Computed values

formula	case	method	remark	log10 of the rate of crossing the barrier in s⁻¹ (from the gas at 1 Torr, per free site, 100 °C)	log10 of the rate of crossing the barrier in s⁻¹ (from the gas at 1 Torr, per free site, 200 °C)	log10 of the rate of crossing the barrier in s⁻¹ (from the gas at 1 Torr, per free site, 300 °C)	log10 of the rate of crossing the barrier in s⁻¹ (from the gas at 1 Torr, per free site, 400 °C)	log10 of the rate constant of crossing the barrier in s⁻¹ (from the adsorbed state, 100 °C)	log10 of the rate constant of crossing the barrier in s⁻¹ (from the adsorbed state, 200 °C)
hydroxylated α-cristobalite SiO$_2$(101) (single silanols, 4.9 OH/nm²)	reaction O-SiH(NMe2)2* + NH3 → O-Si(NH2)(NMe2)2* + H2 (co-reactant's ligand exchange; following O-H* + SiH(NMe2)3 → O-SiH(NMe2)2* + HNMe2; the grafted Si is bonded to one O of the surface), 1.63 nm² cell	transition-state theory on HSE06-D3(BJ)//r²SCAN+rVV10 with a CCSD(T) cluster correction	r2SCAN+rVV10 missed its lab check on barriers; a higher saddle may lie on the way	-15.4	-11.9	-9.6	-7.9	-13.3	-8.1